With r2SCAN, we obtain for an O atom (of a hydroxyl; neighbours Ga at 1.88 Å (which has 4 O), Zn at 2.06 Å (5 O); H at 0.992 Å; 0.99 Å from the defect) at interstitial H (charge +1; as a hydroxyl; nearest metals Zn at 2.3 Å, Ga at 2.4 Å, Zn at 2.8 Å, In at 3.0 Å and Ga at 3.1 Å) in amorphous InGaZnO4 (remark: not checked against measurements; a learned potential made the glass; the structure isn't a minimum in HSE06; includes a lasting rearrangement of the glass; without the cell's charged background, about 0.2 eV higher per unit of positive charge; with the core hole its sign may differ) an initial-state ΔBE(O 1s) vs. the O mean in the defect-free film of 1.09 eV and an initial-state ΔBE(O 1s) vs. the same atom without the defect of 1.56 eV.